DFT results

* amorphous form of InGaZnO$_4$, O atom (neighbours Ga at 1.82 Å (which has 4 O), Zn at 1.93 Å (4 O), In at 2.11 Å (5 O)), no defects, quench #4, broadening = 1 eV, energy calibrated to expt. ZnO peak: r2SCAN with half a core hole (remark: such values missed their lab check; a learned potential made the glass) onset of the O K-edge absorption (where the cross-section reaches 0.25 Mb) 532.14 eV, centroid of the O K-edge absorption (over 528 to 548 eV) 538.94 eV, peak energy of the O K-edge absorption (1st of 3 peaks) 536.4 eV, peak energy of the O K-edge absorption (2nd of 3 peaks) 541.9 eV, peak energy of the O K-edge absorption (3rd of 3 peaks) 544.6 eV